| Compound | Space group | Method | Alloy formation energy referenced to the Im-3m phases of niobium and indium [meV atom⁻¹] |
|---|---|---|---|
| InNb | Pm-3m | PET-OMAD-S (machine-learned potential) | 223.1 |